DFT results

Cd5S4Se (space group R3m), +1% biaxial strain in the (0001) plane / PBEsol / volume per atom: 26 Å³/atom
SrPd4O8 (space group R-3m), +3% biaxial strain in the (0001) plane / BEEF-vdW / volume per atom: 16 Å³/atom
Zn4MnSe4Te (space group I-4) / r2SCAN / volume per atom: 24 Å³/atom
As2Ga3P (space group C2/c) / PET-OMat-S (machine-learned potential) / volume per atom: 19 Å³/atom
AuPtSb2 (space group P-3m1) / rMS-RPBEl / volume per atom: 22 Å³/atom
wolframite-type GaTaO4 (space group P2/c) / PBEsol / volume per atom: 11 Å³/atom
Au3W (space group Pmmn), uniaxial strain ε = +0.75% along [010] / PET-OMat-S (machine-learned potential) / volume per atom: 17 Å³/atom
Fe7InN2 (space group Fm-3m), (001) biaxial strain, ε = +1.5% / PBEsol / volume per atom: 11 Å³/atom